Computed values

Calculations on Ti5O3N4 (C2/m) with DFT-PBEsol yield a bulk modulus B of 214 GPa.

With DFT (r2SCAN), we obtain for hexagonal Hf2TaC2P (P63mc) a bulk modulus B of 228 GPa.

With DFT (r2SCAN), we obtain for ThIr3B2 (P6/mmm) a bulk modulus B of 269 GPa.

Calculations on Pt8AsS15 (P2/m) with DFT (r2SCAN) yield a bulk modulus B of 47 GPa.

Calculations on tetragonal Cu2MgO4 (I41/a) with DFT (r2SCAN) yield a bulk modulus B of 145 GPa.

Calculations on Re3H (P-3m1) with DFT (r2SCAN) yield a bulk modulus B of 373 GPa.

With DFT (r2SCAN), we obtain for orthorhombic NaTaO3 (Pnma) a bulk modulus B of 134 GPa.

Calculations on trigonal MgIr2P2 (P3221) with DFT-PBEsol yield a bulk modulus B of 160 GPa.

Calculations on monoclinic Cs2LaReN4 (P21) with DFT (r2SCAN) yield a bulk modulus B of 41 GPa.

With r²SCAN+U, we obtain for Zn3FeB6O13 (Cm) a bulk modulus B of 199 GPa.

Calculations on AlGe (P-1) with DFT (r2SCAN) yield a bulk modulus B of 63 GPa.

With DFT (r2SCAN), we obtain for orthorhombic MgNiB4 (Cmmm) a bulk modulus B of 194 GPa.